DFT results

Formula  Space group  System  Functional  Result  lab value
θ-TaN  -  -  WC+SOC  N(E<sub>F</sub>) 0.023 states/eV per atom  -
rhombohedral Al<sub>4</sub>Se<sub>3</sub>  R-3m  -  PW91  electronic density of states near the Fermi level (within about 0.2 eV) 0.359 states/eV per atom  -
tetragonal AgNa<sub>2</sub>N  P4/mmm  -  LAK  N(E<sub>F</sub>) 0.181 states/eV per atom; average electron speed at the Fermi level 2.181 10⁵ m/s  -
tetragonal MgTiO<sub>3</sub>  P4mm  -  DFT (PBE)  ρ 3.084 g/cm3; mean NN distance 1.887 angstrom; a-axis lattice constant 3.727 angstrom; c 4.657 angstrom; average distance from the Mg site to its 12 nearest neighbors 2.695 angstrom  MgTiO3 (geikielite, rhombohedral, R-3): density = 3.896 g/cm³ (X-ray)
GaVGe2  R3m  -  DFT-LDA  volume per atom 16 Å³ per atom  -
rhombohedral ordered LiTa<sub>0.5</sub>Nb<sub>0.5</sub>O<sub>3</sub>  R-3  (0001)-plane biaxial strain: +1.2%  DFT (PBE)  a-axis lattice constant 5.273 angstrom; c 13.74 angstrom; ρ 5.780 g/cm3; mean NN distance 2.009 angstrom; shortest center-to-vertex distance in the O coordination polyhedron 1.999 angstrom; maximum first-shell O–neighbour separation r<sub>max</sub> 2.045 angstrom  -
ZrWO5  I4mm  -  CHGNet 0.3.0 (machine-learned potential)  volume per atom 20 Å³ per atom  -
rhombohedral ordered Mg<sub>0.5</sub>Zn<sub>0.5</sub>S<sub>0.5</sub>Se<sub>0.5</sub>  R3m  -  PET-OMAD-S (machine-learned potential)  K<sub>0</sub> 58 GPa  -